First-principles data

According to LDA, stannite Cu2HgSnSe4 [I-42m] (+3% shear strain between [001] and [110]) has a calculated band-gap energy of 0.0 eV. When unstrained Cu2HgSnSe4 (stannite, I-42m) is measured, the band gap is 0.17 eV (300 K, direct).